Calculated properties

With r2SCAN+rVV10, we obtain for the band of the rock of CH3 bonded to Ga (the lower in wavenumber of 2 such; 3 modes per cell) at the reacting site after the step GaMe3 → GaMe2* + Me* on clean (0001) surface of ruthenium (1.0 nm² cell) (remark: such values missed their lab check in r2SCAN+rVV10; the product may have lower forms) a harmonic wavenumber of the band's lowest mode of 636 cm-1 and a harmonic wavenumber of the band's highest mode of 669 cm-1.